Relaxed structures from a DFT study of these cases:
- a regular Si-Si bond with added 2 Cl near the interface of nitrided SiO2 on Si(001)
- a regular Si-Si bond near the interface of nitrided SiO2 on Si(001)

They can include metastable forms and reference structures, such as a clean host or a free molecule. Learned potentials proposed many of the starting structures, and made any amorphous part.

A periodic cell (Cl2H5N9O79Si169, charge -2), relaxed in r2SCAN:
264
Lattice="12.1738 0 0 0 12.1738 0 0.1774 0.0424 29.7856" pbc="T T T"
O 0.751 5.769 0.127
O 4.851 9.848 0.155
O 7.209 2.595 0.282
Si 1.605 0.284 0.382
Si 10.689 11.72 0.354
Si 8.757 3.048 0.566
O 1.293 3.398 0.624
Si 4.038 5.376 0.552
Si 10.77 7.868 0.595
Si 6.349 10.356 0.616
Si 5.782 1.911 0.668
Si 8.491 6.997 0.736
Si 3.412 9.274 0.731
Si 0.071 6.329 1.564
Si 9.786 1.26 1.741
Si 1.413 2.207 1.747
Si 10.944 9.863 1.802
Si 4.857 3.658 1.902
Si 8.612 4.963 1.885
Si 3.761 7.283 1.871
Si 7.345 8.64 1.906
Si 6.106 0.032 1.998
Si 2.417 10.93 1.971
Si 11.647 1.836 3.095
Si 10.562 5.436 3.087
Si 1.842 6.74 3.115
Si 8.028 0.607 3.216
Si 3.08 2.966 3.244
Si 6.743 4.313 3.194
Si 5.559 7.908 3.241
Si 9.173 9.267 3.24
Si 0.592 10.29 3.24
Si 4.244 11.631 3.294
Si 9.863 7.312 4.44
Si 0.04 0.019 4.517
Si 7.385 2.465 4.528
Si 11.057 3.643 4.517
Si 2.441 4.875 4.481
Si 6.153 6.095 4.6
Si 1.259 8.493 4.576
Si 4.904 9.749 4.564
Si 3.705 1.24 4.677
Si 8.586 11.013 4.651
Si 1.844 0.613 5.939
Si 5.578 1.847 5.937
Si 9.214 3.068 5.885
Si 0.671 4.266 5.902
Si 4.282 5.474 5.88
Si 8.032 6.706 5.863
Si 11.611 7.901 5.909
Si 3.093 9.121 5.919
Si 6.734 10.363 5.929
Si 10.436 11.601 5.95
Si 7.38 8.513 7.237
Si 6.157 0.01 7.283
Si 9.815 1.255 7.277
Si 1.278 2.46 7.281
Si 4.928 3.672 7.261
Si 8.608 4.893 7.251
Si 0.059 6.086 7.269
Si 3.707 7.292 7.264
Si 11.032 9.737 7.268
Si 2.488 10.952 7.266
Si 7.995 0.611 8.623
Si 11.634 1.856 8.642
Si 3.114 3.052 8.633
Si 6.763 4.285 8.604
Si 10.421 5.494 8.634
Si 1.889 6.684 8.637
Si 5.552 7.9 8.602
Si 9.194 9.123 8.61
Si 0.688 10.329 8.631
Si 4.322 11.565 8.614
Si 3.725 1.214 9.97
Si 7.392 2.45 9.956
Si 11.045 3.686 9.995
Si 2.528 4.881 10.02
Si 6.156 6.095 9.995
Si 9.801 7.314 10.001
Si 1.29 8.51 10.002
Si 4.927 9.726 9.968
Si 8.59 10.941 9.967
Si 0.085 12.175 9.956
Si 1.912 0.579 11.324
Si 5.564 1.835 11.296
Si 9.212 3.074 11.319
Si 6.752 10.335 11.315
Si 10.436 11.544 11.286
Si 0.702 4.257 11.363
Si 4.352 5.515 11.402
Si 7.97 6.68 11.361
Si 11.629 7.933 11.357
Si 3.121 9.102 11.362
Si 9.873 1.222 12.584
Si 6.156 12.182 12.64
Si 1.352 2.397 12.685
Si 5.037 3.661 12.68
Si 8.608 4.864 12.732
Si 0.077 6.104 12.692
Si 7.319 8.504 12.687
Si 11.013 9.766 12.722
Si 2.466 10.911 12.704
Si 3.741 7.342 12.812
Si 8.032 0.69 13.893
Si 11.688 1.732 13.988
Si 3.226 3.028 13.991
Si 9.134 9.154 14.004
Si 4.317 11.529 13.994
Si 6.82 4.224 14.143
Si 10.465 5.447 14.051
Si 1.853 6.707 14.114
Si 0.651 10.316 14.143
Si 5.588 7.944 14.206
Si 8.44 11.045 15.249
Si 3.804 1.189 15.331
Si 11.152 3.553 15.316
Si 2.593 4.835 15.333
Si 9.764 7.318 15.338
Si 7.549 2.375 15.444
Si 6.208 6.028 15.545
Si 4.948 9.865 15.541
Si 12.216 12.157 15.491
Si 1.178 8.482 15.573
Si 5.797 1.302 16.589
Si 0.958 3.833 16.634
H 10.889 9.618 16.619
Si 10.289 11.282 16.56
Si 1.905 0.874 16.673
Si 4.19 5.814 16.75
Si 6.574 11.232 16.686
Si 9.41 3.089 16.833
Si 7.951 7.024 16.778
Si 3.166 8.875 16.788
Si 11.347 8.097 16.86
O 3.712 7.353 17.041
O 7.236 8.533 17.036
O 1.54 2.388 17.182
Cl 10.228 5.159 17.312
H 5.555 1.824 17.963
Cl 10.79 1.92 18.035
O 0.878 4.789 17.958
O 2.308 12.131 17.982
O 8.367 3.394 18.125
O 4.179 5.175 18.267
N 9.907 11.135 18.258
N 2.955 9.482 18.435
O 0.368 10.461 18.425
N 7.119 10.831 18.361
Si 6.978 9.13 18.534
Si 1.919 10.796 18.806
O 5.495 8.738 19.003
Si 8.328 6.732 19.097
Si 8.44 11.662 19.075
O 8.155 1.09 19.315
Si 11.11 7.489 19.278
Si 11.17 10.541 19.285
Si 0.8 5.208 19.503
O 8.003 8.315 19.509
Si 8.178 2.708 19.561
O 7.106 5.772 19.56
O 0.372 6.782 19.625
Si 4.011 8.748 19.6
Si 3.74 5.614 19.772
N 9.845 6.334 19.861
O 3.635 7.219 19.969
O 6.731 3.211 20.15
N 10.96 9.013 20.14
O 2.275 5.014 20.154
O 11.791 4.388 20.255
O 1.94 11.062 20.406
O 11.274 11.722 20.408
Si 6.468 4.743 20.625
O 8.71 11.148 20.606
Si 10.285 4.84 20.718
N 9.293 3.338 20.791
O 4.877 4.998 20.755
O 4.011 9.641 20.966
Si 10.013 11.683 21.431
Si 2.883 10.596 21.629
Si 10.689 9.018 21.855
O 7.304 5.079 21.984
O 9.732 0.908 22.09
Si 9.245 2.425 22.293
O 10.459 5.329 22.281
O 9.383 8.194 22.32
O 3.451 11.95 22.307
O 10.428 10.518 22.453
O 11.983 8.477 22.673
O 2.117 9.727 22.747
O 5.827 0.494 23.116
O 7.792 2.275 23.052
O 10.335 2.991 23.335
Si 7.011 5.686 23.442
Si 10.962 4.459 23.545
O 5.417 5.536 23.521
Si 4.282 0.312 23.57
O 0.399 4.394 23.614
O 7.365 7.257 23.626
Si 0.932 9.122 23.642
Si 8.691 8.185 23.789
Si 6.963 1.246 24.004
O 2.863 5.242 24.026
O 3.828 1.766 24.167
O 8.357 9.682 24.338
O 7.923 0.113 24.593
O 7.771 4.809 24.576
O 1.45 7.932 24.607
O 0.375 10.293 24.595
Si 1.537 4.629 24.723
Si 4.331 5.431 24.675
H 9.595 7.539 24.733
O 4.115 11.382 24.746
O 10.367 5.008 24.942
O 10.286 11.464 25.101
Si 8.727 11.026 25.175
O 6.154 1.965 25.254
Si 4.596 2.454 25.453
O 4.619 4.076 25.516
O 4.474 6.784 25.548
O 1.854 3.291 25.562
Si 8.962 4.64 25.667
O 1.042 5.655 25.846
Si 11.658 10.935 25.763
O 5.339 9.383 25.896
Si 0.888 7.233 25.957
O 11.493 7.484 26.204
Si 4.332 10.643 26.152
O 9.017 3.138 26.268
Si 5.249 7.861 26.484
O 0.354 12.072 26.503
O 2.956 9.988 26.725
O 8.36 10.777 26.724
O 6.731 7.353 26.796
N 3.744 2.035 26.908
O 8.723 5.658 26.878
O 11.248 9.903 26.93
Si 2.269 2.936 27.091
O 1.701 7.749 27.241
O 4.834 11.743 27.246
O 9.204 8.208 27.26
Si 10.803 8.416 27.327
O 10.777 1.485 27.472
Si 8.139 7.017 27.5
Si 9.376 2.264 27.598
Si 12.226 0.853 27.783
H 7.248 1.351 27.831
O 1.126 2.041 27.758
O 4.294 7.966 27.791
Si 2.853 8.727 27.752
N 8.214 1.049 27.868
O 2.335 4.259 28.044
Si 4.191 0.838 28.056
Si 8.43 11.553 28.145
O 9.535 3.313 28.839
O 11.349 8.071 28.789
O 9.851 11.332 28.911
O 2.927 0.398 28.965
O 5.335 1.473 29.008
O 7.277 10.844 29.026
O 7.913 6.807 29.068
H 5.114 5.604 29.166
O 2.539 9.18 29.253
N 0.198 0.108 29.352
Si 2.094 4.702 29.61

A periodic cell (Cl2H5N9O79Si169, charge -1, net moment 1 μB), relaxed in r2SCAN:
264
Lattice="12.1738 0 0 0 12.1738 0 0.1774 0.0424 29.7856" pbc="T T T"
O 0.749 5.77 0.13
O 4.856 9.845 0.169
O 7.212 2.593 0.301
Si 10.691 11.722 0.349
Si 1.607 0.285 0.378
Si 4.041 5.38 0.548
Si 8.761 3.048 0.562
O 1.296 3.41 0.641
Si 10.774 7.876 0.597
Si 6.354 10.361 0.615
Si 5.781 1.909 0.665
Si 8.492 6.994 0.733
Si 3.412 9.273 0.728
Si 0.079 6.335 1.562
Si 9.792 1.261 1.739
Si 1.416 2.208 1.748
Si 10.949 9.87 1.808
Si 4.858 3.66 1.898
Si 8.617 4.962 1.887
Si 3.765 7.285 1.872
Si 7.353 8.642 1.903
Si 6.107 0.034 2.001
Si 2.42 10.932 1.969
Si 11.65 1.837 3.098
Si 10.569 5.43 3.087
Si 1.848 6.746 3.12
Si 8.032 0.609 3.216
Si 3.086 2.966 3.247
Si 6.744 4.315 3.192
Si 5.565 7.91 3.239
Si 9.175 9.275 3.242
Si 0.6 10.294 3.246
Si 4.246 11.634 3.295
Si 9.87 7.317 4.439
Si 0.045 0.021 4.524
Si 7.389 2.468 4.527
Si 11.067 3.642 4.52
Si 2.442 4.877 4.482
Si 6.158 6.096 4.593
Si 1.264 8.497 4.581
Si 4.909 9.752 4.561
Si 3.711 1.241 4.679
Si 8.592 11.019 4.652
Si 1.849 0.617 5.942
Si 5.585 1.849 5.936
Si 9.219 3.067 5.883
Si 0.677 4.268 5.908
Si 4.284 5.479 5.875
Si 8.04 6.705 5.856
Si 11.617 7.904 5.912
Si 3.1 9.125 5.918
Si 6.739 10.366 5.926
Si 10.442 11.603 5.952
Si 7.39 8.516 7.235
Si 6.163 0.012 7.287
Si 9.82 1.257 7.278
Si 1.281 2.462 7.287
Si 4.931 3.676 7.261
Si 8.617 4.894 7.252
Si 0.064 6.089 7.273
Si 3.709 7.295 7.266
Si 11.038 9.741 7.272
Si 2.493 10.955 7.266
Si 8.001 0.613 8.624
Si 11.636 1.859 8.644
Si 3.119 3.055 8.637
Si 6.767 4.29 8.603
Si 10.425 5.497 8.638
Si 1.893 6.69 8.639
Si 5.558 7.903 8.601
Si 9.198 9.128 8.612
Si 0.694 10.333 8.632
Si 4.327 11.569 8.615
Si 3.73 1.216 9.97
Si 7.393 2.453 9.951
Si 11.048 3.689 9.997
Si 2.531 4.884 10.019
Si 6.159 6.099 9.991
Si 9.802 7.319 10.001
Si 1.292 8.514 10.004
Si 4.933 9.732 9.964
Si 8.595 10.944 9.969
Si 0.088 12.177 9.956
Si 1.915 0.583 11.324
Si 5.568 1.839 11.296
Si 9.211 3.08 11.316
Si 6.756 10.339 11.318
Si 10.441 11.546 11.289
Si 0.706 4.263 11.366
Si 4.354 5.519 11.4
Si 7.974 6.688 11.359
Si 11.63 7.938 11.358
Si 3.126 9.105 11.36
Si 9.872 1.227 12.58
Si 6.157 12.185 12.644
Si 1.356 2.403 12.681
Si 5.034 3.663 12.682
Si 8.609 4.87 12.728
Si 0.078 6.109 12.694
Si 7.324 8.509 12.694
Si 11.014 9.769 12.726
Si 2.468 10.915 12.703
Si 3.741 7.346 12.813
Si 8.034 0.694 13.893
Si 11.69 1.738 13.972
Si 3.223 3.034 13.993
Si 10.463 5.454 14.048
Si 9.136 9.159 14.011
Si 4.315 11.536 13.995
Si 6.817 4.236 14.138
Si 1.854 6.715 14.114
Si 0.654 10.322 14.14
Si 5.587 7.95 14.207
Si 3.797 1.192 15.335
Si 11.139 3.55 15.303
Si 2.585 4.841 15.332
Si 9.769 7.321 15.346
Si 8.437 11.052 15.253
Si 7.53 2.383 15.432
Si 6.207 6.035 15.543
Si 4.944 9.87 15.54
Si 12.204 12.163 15.484
Si 1.173 8.486 15.576
Si 5.788 1.306 16.592
Si 0.94 3.841 16.627
H 10.881 9.633 16.568
Si 10.301 11.235 16.566
Si 1.892 0.875 16.672
Si 4.187 5.816 16.747
Si 6.569 11.23 16.691
Si 9.395 3.089 16.832
Si 7.95 7.03 16.781
Si 3.161 8.879 16.79
Si 11.361 8.071 16.869
O 3.71 7.356 17.029
O 7.229 8.536 17.032
O 1.523 2.393 17.167
Cl 10.16 5.132 17.294
O 0.845 4.798 17.946
H 5.554 1.835 17.963
Cl 10.766 1.895 18
O 2.295 12.129 17.976
O 8.339 3.359 18.12
O 4.18 5.176 18.259
N 9.9 11.117 18.262
N 2.95 9.483 18.432
O 0.361 10.456 18.425
N 7.112 10.827 18.362
Si 6.969 9.126 18.535
Si 1.911 10.795 18.807
O 5.485 8.731 18.995
Si 8.325 6.728 19.098
Si 8.437 11.648 19.085
O 8.15 1.074 19.325
Si 11.117 7.481 19.284
Si 11.165 10.53 19.291
Si 0.795 5.2 19.5
O 7.993 8.309 19.51
Si 8.165 2.692 19.568
O 7.111 5.755 19.552
O 0.375 6.774 19.639
Si 4.003 8.744 19.6
Si 3.737 5.609 19.766
N 9.848 6.325 19.848
O 3.622 7.215 19.96
O 2.274 4.996 20.134
N 10.961 9.003 20.146
O 6.722 3.2 20.16
O 11.786 4.374 20.242
O 1.937 11.063 20.405
O 11.268 11.715 20.409
Si 6.466 4.737 20.625
O 8.708 11.13 20.613
Si 10.282 4.829 20.711
O 4.876 5 20.749
N 9.289 3.328 20.786
O 4.005 9.636 20.964
Si 10.011 11.674 21.436
Si 2.881 10.595 21.63
Si 10.691 9.01 21.862
O 7.303 5.082 21.981
O 9.724 0.9 22.091
Si 9.243 2.419 22.293
O 10.461 5.323 22.271
O 9.383 8.186 22.325
O 3.453 11.948 22.306
O 10.431 10.51 22.459
O 11.984 8.469 22.68
O 2.115 9.728 22.748
O 5.827 0.492 23.119
O 7.792 2.276 23.055
O 10.338 2.987 23.33
Si 7.007 5.686 23.44
Si 10.963 4.456 23.538
O 5.413 5.533 23.519
Si 4.282 0.312 23.569
O 0.399 4.393 23.611
O 7.359 7.257 23.628
Si 0.934 9.119 23.645
Si 8.687 8.183 23.791
Si 6.963 1.246 24.004
O 2.861 5.243 24.031
O 3.828 1.766 24.167
O 8.356 9.682 24.338
O 7.923 0.115 24.599
O 7.767 4.81 24.575
O 1.454 7.931 24.613
O 0.376 10.288 24.601
Si 1.534 4.628 24.723
Si 4.33 5.43 24.676
H 9.586 7.538 24.742
O 4.112 11.385 24.749
O 10.366 5.01 24.932
O 10.287 11.463 25.106
Si 8.726 11.026 25.174
O 6.155 1.964 25.258
Si 4.597 2.454 25.45
O 4.617 4.076 25.52
O 1.849 3.289 25.566
O 4.479 6.782 25.552
Si 8.963 4.644 25.66
O 1.036 5.651 25.85
Si 11.659 10.935 25.765
O 5.338 9.383 25.898
Si 0.889 7.23 25.959
O 11.494 7.485 26.212
Si 4.33 10.642 26.15
O 9.021 3.142 26.267
Si 5.25 7.861 26.485
O 0.355 12.075 26.505
O 2.955 9.988 26.728
O 8.359 10.777 26.725
O 6.734 7.358 26.804
N 3.744 2.034 26.909
O 8.729 5.662 26.874
O 11.252 9.908 26.94
Si 2.27 2.935 27.09
O 1.701 7.743 27.247
O 9.208 8.211 27.276
Si 10.807 8.421 27.33
O 4.834 11.739 27.25
O 10.781 1.49 27.483
Si 8.143 7.017 27.498
Si 9.378 2.269 27.593
Si 12.23 0.855 27.781
H 7.251 1.348 27.792
O 1.133 2.04 27.77
O 4.296 7.966 27.795
Si 2.854 8.724 27.75
N 8.217 1.054 27.869
O 2.336 4.258 28.048
Si 4.193 0.837 28.052
Si 8.431 11.556 28.14
O 9.534 3.317 28.838
O 11.353 8.078 28.798
O 9.848 11.333 28.916
O 2.933 0.399 28.973
O 5.335 1.472 29.009
O 7.279 10.852 29.029
O 7.92 6.797 29.069
H 5.122 5.614 29.169
O 2.54 9.178 29.255
N 0.201 0.108 29.356
Si 2.096 4.704 29.608

A periodic cell (Cl2H5N9O79Si169), relaxed in r2SCAN:
264
Lattice="12.1738 0 0 0 12.1738 0 0.1774 0.0424 29.7856" pbc="T T T"
O 0.745 5.773 0.125
O 4.861 9.852 0.18
O 7.215 2.592 0.301
Si 10.699 11.719 0.346
Si 1.613 0.285 0.373
Si 4.034 5.387 0.545
Si 8.764 3.046 0.56
O 1.285 3.417 0.644
Si 10.77 7.882 0.599
Si 6.36 10.365 0.62
Si 5.782 1.914 0.662
Si 8.487 7.006 0.738
Si 3.415 9.285 0.734
Si 0.075 6.339 1.554
Si 9.79 1.259 1.736
Si 1.411 2.21 1.742
Si 10.943 9.875 1.813
Si 4.854 3.667 1.891
Si 8.61 4.966 1.878
Si 3.757 7.291 1.871
Si 7.348 8.649 1.914
Si 6.102 0.041 2.001
Si 2.416 10.94 1.974
Si 11.643 1.843 3.093
Si 10.561 5.438 3.079
Si 1.839 6.754 3.116
Si 8.024 0.619 3.212
Si 3.08 2.972 3.239
Si 6.736 4.325 3.186
Si 5.554 7.918 3.24
Si 9.165 9.289 3.248
Si 0.593 10.303 3.246
Si 4.24 11.645 3.297
Si 9.857 7.325 4.432
Si 0.032 0.029 4.521
Si 7.375 2.478 4.521
Si 11.055 3.648 4.51
Si 2.427 4.881 4.473
Si 6.145 6.103 4.591
Si 1.249 8.504 4.577
Si 4.893 9.761 4.561
Si 3.7 1.252 4.678
Si 8.572 11.034 4.655
Si 1.834 0.627 5.936
Si 5.572 1.864 5.936
Si 9.205 3.081 5.872
Si 0.66 4.275 5.899
Si 4.265 5.485 5.866
Si 8.027 6.72 5.85
Si 11.598 7.917 5.905
Si 3.081 9.134 5.914
Si 6.715 10.384 5.929
Si 10.423 11.62 5.946
Si 8.595 4.905 7.243
Si 7.375 8.534 7.227
Si 6.131 0.03 7.295
Si 9.8 1.275 7.269
Si 1.258 2.468 7.281
Si 4.91 3.689 7.262
Si 12.211 6.097 7.257
Si 3.682 7.297 7.256
Si 11.013 9.758 7.26
Si 2.471 10.965 7.261
Si 7.979 0.635 8.614
Si 11.613 1.871 8.64
Si 3.091 3.067 8.633
Si 6.746 4.311 8.601
Si 10.4 5.508 8.624
Si 1.857 6.699 8.625
Si 5.537 7.911 8.576
Si 9.178 9.155 8.608
Si 0.664 10.352 8.618
Si 4.287 11.589 8.626
Si 7.358 2.467 9.943
Si 4.913 9.732 9.935
Si 0.06 0.014 9.956
Si 3.67 1.236 9.991
Si 11.02 3.702 9.988
Si 2.487 4.893 10.007
Si 6.134 6.123 9.983
Si 9.774 7.333 9.979
Si 1.251 8.528 9.977
Si 8.579 10.979 9.966
Si 5.528 1.849 11.287
Si 9.181 3.095 11.3
Si 7.952 6.727 11.349
Si 11.594 7.944 11.337
Si 3.092 9.119 11.308
Si 6.733 10.354 11.286
Si 10.425 11.567 11.307
Si 1.843 0.621 11.365
Si 0.665 4.275 11.372
Si 4.31 5.545 11.365
Si 9.845 1.258 12.591
Si 4.962 3.683 12.639
Si 6.098 12.174 12.62
Si 8.56 4.885 12.693
Si 12.23 6.131 12.686
Si 7.325 8.562 12.691
Si 10.985 9.761 12.718
Si 2.465 10.921 12.663
Si 1.246 2.441 12.758
Si 3.693 7.373 12.765
Si 8.001 0.625 13.832
Si 3.169 3.058 13.997
Si 10.412 5.499 14.014
Si 4.269 11.557 14.002
Si 11.549 1.821 14.117
Si 6.741 4.274 14.062
Si 1.836 6.724 14.101
Si 5.53 8.025 14.117
Si 9.139 9.158 14.064
Si 0.674 10.28 14.064
Si 3.727 1.214 15.341
Si 7.354 2.306 15.291
Si 2.508 4.842 15.345
Si 8.465 11.072 15.3
Si 6.133 6.141 15.422
Si 9.76 7.281 15.365
Si 12.244 12.073 15.417
Si 10.941 3.739 15.465
Si 4.936 9.891 15.523
Si 1.192 8.501 15.551
Si 5.713 1.254 16.591
Si 1.831 0.879 16.682
Si 8.945 3.248 16.745
Si 0.834 3.878 16.666
Si 4.161 5.849 16.69
Si 7.882 7.024 16.733
Si 6.571 11.219 16.708
Si 10.294 11.543 16.667
Si 11.393 8.043 16.849
Si 3.173 8.906 16.787
H 10.873 9.456 16.781
O 3.676 7.373 17.022
O 7.318 8.585 17.018
O 1.337 2.381 17.154
Cl 7.004 4.304 17.242
Cl 10.538 1.434 17.32
H 5.555 1.814 17.958
O 0.718 4.83 17.979
O 2.263 12.147 17.987
O 4.231 5.189 18.191
N 9.917 11.018 18.287
O 9.189 3.422 18.379
N 3.012 9.499 18.436
O 0.402 10.409 18.44
N 7.14 10.849 18.385
Si 7.052 9.135 18.536
Si 1.944 10.789 18.822
O 5.572 8.719 18.999
Si 8.404 6.717 19.064
Si 8.482 11.642 19.111
O 8.307 1.106 19.249
Si 11.201 7.434 19.267
Si 11.204 10.472 19.304
O 8.139 8.322 19.448
Si 0.86 5.196 19.543
Si 8.452 2.694 19.634
Si 4.077 8.734 19.594
Si 3.832 5.585 19.719
O 7.179 5.891 19.701
N 9.957 6.202 19.703
O 0.46 6.771 19.692
O 3.724 7.189 19.942
O 6.963 3.248 20.021
O 2.366 4.962 20.069
N 11.005 8.945 20.141
O 11.902 4.35 20.336
O 1.976 11.049 20.416
O 11.294 11.679 20.403
Si 6.571 4.715 20.615
O 4.964 4.902 20.664
O 8.722 11.185 20.657
Si 10.38 4.786 20.751
N 9.447 3.268 20.926
O 4.051 9.62 20.96
Si 10.067 11.653 21.471
Si 2.928 10.577 21.637
Si 10.747 8.958 21.863
O 7.334 4.943 22.028
O 9.856 0.863 22.189
O 10.489 5.336 22.294
O 9.437 8.134 22.312
O 3.496 11.938 22.298
Si 9.35 2.373 22.421
O 10.477 10.456 22.451
O 12.047 8.433 22.674
O 2.164 9.71 22.756
O 5.856 0.509 23.108
O 7.876 2.224 23.117
Si 7.03 5.638 23.447
O 10.412 2.995 23.451
O 5.431 5.534 23.505
Si 4.312 0.317 23.564
O 0.422 4.458 23.638
Si 10.989 4.494 23.59
O 7.407 7.208 23.581
Si 0.979 9.103 23.652
Si 8.728 8.134 23.779
Si 6.989 1.213 24.035
O 2.891 5.242 24.031
O 3.853 1.77 24.159
O 8.394 9.63 24.332
O 7.909 0.047 24.617
O 7.767 4.79 24.614
O 1.494 7.926 24.633
O 0.395 10.276 24.586
Si 1.57 4.643 24.743
Si 4.36 5.427 24.675
H 9.62 7.491 24.734
O 4.147 11.392 24.744
O 10.363 5.056 24.966
O 10.296 11.433 25.095
Si 8.742 10.974 25.181
O 6.174 1.94 25.276
Si 4.617 2.449 25.452
O 4.652 4.071 25.513
O 1.867 3.287 25.562
O 4.501 6.777 25.553
Si 8.969 4.639 25.693
Si 11.676 10.918 25.754
O 1.099 5.655 25.889
O 5.357 9.384 25.889
Si 0.923 7.231 25.981
Si 4.354 10.646 26.146
O 11.524 7.47 26.217
O 9.048 3.129 26.27
Si 5.267 7.864 26.482
O 0.367 12.061 26.494
O 2.974 9.996 26.717
O 8.381 10.736 26.735
O 6.752 7.361 26.789
N 3.756 2.029 26.905
O 8.717 5.633 26.922
O 11.271 9.893 26.93
Si 2.281 2.926 27.088
O 1.714 7.762 27.271
O 9.23 8.187 27.259
Si 10.825 8.408 27.327
O 4.852 11.737 27.253
O 10.791 1.469 27.482
Si 8.148 7.015 27.505
Si 9.392 2.25 27.595
Si 12.242 0.84 27.773
H 7.262 1.329 27.781
O 1.142 2.027 27.76
O 4.315 7.979 27.793
Si 2.875 8.743 27.753
N 8.228 1.034 27.859
Si 4.204 0.834 28.051
O 2.344 4.243 28.053
Si 8.442 11.538 28.139
O 9.546 3.299 28.84
O 11.357 8.083 28.804
O 9.859 11.319 28.917
O 2.944 0.397 28.973
O 5.342 1.474 29.007
O 7.289 10.845 29.035
O 7.905 6.835 29.077
H 5.115 5.627 29.166
O 2.556 9.206 29.253
N 0.21 0.099 29.352
Si 2.091 4.704 29.605
